Calculated properties

Crystal & Space group & System & Theory & Remark & Result \\
\hline
Ga2CS & R3m & (11-20) surface, 5.3 Å film & HSE06@PBE & - & calculated minimum direct band gap 1.273 eV \\
HfTiSi2 & Pmn21 & - & MACE-MPA-0 (machine-learned potential) & - & volume 15.9 A^3/atom \\
SnSi$_3$CGe$_3$ & Pmm2 & point defect Bi$_{\mathrm{Sn}}$, 1 of 4 replaced & DFT (r2SCAN) & - & substitution energy E$_{sub}$ 0.75 eV \\
K$_4$ZnAsP & R3m & point defect Al$_{\mathrm{Zn}}$, 1 of 4 replaced & DFT (LDA) & doubtful & net spin magnetic moment per cell 0.233 μ_B; largest atomic spin magnetic moment 0.042 μ_B \\
CoNiGe$_4$ & R$\bar{3}$m & neutral point defect Ge$_{\mathrm{Co}}$, 24-atom supercell, elemental reference states & PET-OMat-S (machine-learned potential) & - & defect formation energy 2.15 eV \\
GeSi$_2$N$_4$ & P2$_1$/m & (010) slab, slab thickness = 4.4 Å & DFT (LDA) & - & surface energy σ 2.96 J m-2 \\
Sn2S3Se & Ima2 & Bi substituting for Se, 1 in 4 & DFT (PBE) & doubtful & substitution energy E$_{sub}$ 1.40 eV \\
EuPb$_3$Te$_4$ & Pm$\bar{3}$m & point defect Sb$_{\mathrm{Te}}$ (next to 6 Pb), 12.5% Sb doping & DFT (PBE) & - & largest atomic spin magnetic moment 6.508 μ_B \\
ordered InSe$_{0.5}$S$_{0.5}$ & P3m1 & ultrathin sheet, 1-layer & PBE+D3(BJ) & doubtful & EA 4.54 eV \\
VMnP & P4/nmm & - & DFT (PBE) & - & volume 12.1 A^3/atom \\
HfNbSe$_4$ & - & point defect Br$_{\mathrm{Se}}$ (next to 1 Hf and 2 Nb) in a sheet, 12.5% Br doping & DFT (PBE) & doubtful: the cells may differ in a second way, such as a distortion that only some of them made, so their differences needn't come from the stated change & E$_{vac}$ − E$_F$ 5.13 eV \\
GeSi$_2$ & P1 & point defect Co$_{\mathrm{Si}}$ (site 2 of 8), 1 of 16 replaced & DFT (PBE) & doubtful & net spin magnetic moment per cell 0.103 μ_B; largest atomic spin magnetic moment 0.068 μ_B \\
B$_3$As$_2$Sb & P3m1 & neutral point defect v$_{\mathrm{As}}$ (site 1 of 2), 24-atom supercell, elemental reference states & DFT (PBE) & doubtful: it includes the strain energy of another functional's geometry & defect formation energy 4.20 eV \\
Ag3Zn & C2/m & (010) surface, 4.3 Å film & PET-OMat-S (machine-learned potential) & - & surface energy σ 0.88 J m-2 \\
InGa$_6$As$_2$Sb$_5$ & R3m & neutral point defect As$_{\mathrm{i}}$, 42-atom supercell, elemental reference states & PET-MAD-S 1.6 (machine-learned potential) & - & defect formation energy 2.22 eV \\
W3NbC3 & Cm & - & DFT (PBEsol) & - & volume 11.3 A^3/atom \\
LiYAgP$_2$ & P2/m & neutral point defect N$_{\mathrm{i}}$, 30-site supercell & DFT (PBEsol) & - & greatest distance moved by any host atom 0.521 Å \\
PtCu$_5$ & C2/m & (100) slab, slab thickness = 12.9 Å & DFT (PBE) & - & mean NN distance 2.589 Å; height difference between the highest and lowest nuclei in the film 10.67 Å; smallest interatomic separation 2.581 Å \\
ordered Sb$_2$Se$_{1.5}$Te$_{1.5}$ & P$\bar{1}$ & neutral point defect v$_{\mathrm{Te}}$ (6-fold site), 30-atom supercell, elemental reference states & PBE+D3(BJ) & - & defect formation energy 1.61 eV \\
CuBiOTe & P4/nmm & (100) surface, 8.1 Å film & DFT (PBE) & - & mean NN distance 2.354 Å; height difference between the highest and lowest nuclei in the film 6.314 Å; smallest interatomic separation 2.134 Å \\
WReS$_2$Se$_2$ & Pm & - & r2SCAN+rVV10 & doubtful: it includes the strain energy of another functional's geometry & E$_f$ -0.52 eV per atom \\
Cs$_2$SnI$_6$ & Fm$\bar{3}$m & point defect S$_{\mathrm{I}}$, 1 of 24 replaced & r2SCAN+rVV10 & - & net spin magnetic moment per cell 1 μ_B; largest atomic spin magnetic moment 0.444 μ_B \\
SrMgHfTiO$_6$ & Pmmm & - & MACE-MPA-0 (machine-learned potential) & - & volume 12.8 A^3/atom \\
Bi$_3$SbTe$_6$ & Cm & ultrathin sheet, 1-layer & HSE06@PBE & - & valence band maximum below the vacuum level 5.46 eV \\